r2SCAN+SOC gives Ca-site Hf in Al9LaCa2 in R-3m (1 in 8) (remark: doubtful: it includes the strain energy of another functional's geometry) a substitution energy of 0.5 eV.